First-principles data

- AgCu3Ni2Sn2 [Pmm2], [100] axis strained uniaxially by +1.5%: r²SCAN lattice constant a 4.071 Å, lattice constant b 4.041 Å, lattice constant c 6.971 Å, density 9.461 g/cm³, mean distance to the nearest neighbour 2.628 Å, shortest distance from Ag to its first shell of neighbours 2.723 Å
- Ga3As3H2, sheet: r²SCAN theoretical smallest direct gap 1.149 eV
- Co2Ni3Cu2 [Cm]: GGA-PBEsol shortest distance from Cu to its first shell of neighbours 2.450 Å, longest distance from Cu to its first shell of neighbours 2.549 Å
- Ag8Cu7Al [P3m1], [11-20] axis strained uniaxially by -1.5%: GGA-PBE volume 15.2 Å³/atom
- ReSTe, 2D sheet: GGA-PBE (remark: doubtful) work function 3.82 eV
- β-YPS [C2/m]: B3LYP theoretical band gap 6.85 eV
- Zn2V2CrO8 [Cmce]: PBE+U net magnetic moment 0.31 μB/atom
- SnC (tin monocarbide) [P63mc]: GGA-PBEsol (remark: without LO-TO splitting) highest zone-center phonon frequency 647 cm-1
- Co2Ni3Si10 [I4/mmm], -4.5% biaxial strain in the (001) plane: WC density of states within about 0.4 eV of the Fermi level 0.216 states/eV per atom
- WMo3N4 [P-6m2], [0001] axis strained uniaxially by -3%: MACE-MPA-0 (machine-learned potential) energy relative to the unstrained cell 21.57 meV/atom, uniaxial stress, positive in tension -23.07 GPa
- ZrS2 (zirconium disulphide) [P63mc]: r²SCAN+D3(BJ) volume 23.0 Å³/atom
- Sn5S9Se, sheet, +2% biaxial strain in its plane: GGA-PBE (remark: doubtful) mean electron effective mass 0.38 m_e